Simulation summary

Al2Ga3InN6 (P3m1, trigonal) by SCAN → average electron effective mass 0.21 mₑ
AuNi5Sn2 (Amm2, orthorhombic) by PET-OMat-S (machine-learned potential) → Voigt–Reuss–Hill shear modulus 51.92 GPa, Young's modulus (Voigt–Reuss–Hill average) 140.1 GPa